Simulation summary

Compound & Symmetry & Case & Functional & VBM depth below vacuum [eV] \\
\hline
tetragonal Li2Ca4SbAsO2(100) & P4/mmm, no. 123 & - & r2SCAN+rVV10 & 2.23 \\
Rb2Ba2Mg7Ga4F24 & P-3m1 & (0001) surface & r2SCAN & 4.11 \\
orthorhombic ZnIn4ON4(100) & Cmc21, no. 36 & - & r2SCAN+rVV10 & 5.55 \\
rhombohedral intermetallic K4MgBi2(0001) & R-3m, no. 166 & - & r2SCAN & 3.05 \\